DFT results

formula	space group	system	theory	result
TiHfSi2	Pmn2_1, #31	(100) slab, 7.4 Å film	PW91	work function 3.8 eV
NbP	I4_1md, #109	neutral vacant niobium site (Va_Nb), 36-atom cell	GGA-PBE	mean outward shift of the defect site's first shell of neighbours -0.023 Å; largest shift of a host atom 0.063 Å